Calculated properties

formula & space group & system & expt. & theory & remark & result \\
\hline
rock-salt AlN & - & +1.2% (001) biaxial strain & unstrained AlN (2H, P63mc): thermal conductivity = 2.85 W/(cm K); unstrained AlN (P63mc): thermal conductivity = 170 W/(m K) (manufacturer's data); unstrained AlN (phase not stated): thermal conductivity = 180 W/(m K) (ceramic, sintered with 8% Y2O3, yttrium aluminate second phase) & r²SCAN & - & lowest zone-centre optic mode frequency (negative when imaginary) 422.7 cm-1; mean κ$_{lat}$ (T = 300 K) 68.10 W/mK; basal-plane (⊥ c) lattice thermal conductivity at T = 300 K 64.95 W/mK; κ$_{L}$,c(300 K) 74.40 W/mK; lattice thermal conductivity (κ$_{xx}$ + κ$_{yy}$ + κ$_{zz}$)/3 at 300 K with one isotope per element 68.14 W/mK \\
InGa5As6 & P31m & -1.5% uniaxial strain along [11-20] & - & GFN1-xTB (tight binding) & - & lowest zone-centre optic mode frequency (negative when imaginary) 39.52 cm-1 \\
Na$_{2}$PbCdCl$_{6}$ & No. 146 & +0.5% axial strain in the [1$\bar{1}$00] direction & - & r²SCAN & - & lowest zone-centre optic mode frequency (negative when imaginary) 60.57 cm-1; direction-averaged optical dielectric constant 3.201; polarization-averaged long-wavelength refractive index 1.789 \\
CrAu$_{4}$ & No. 87 & - & - & GGA-PBEsol & not the ground state & lowest zone-centre optic mode frequency (negative when imaginary) 73.11 cm-1 \\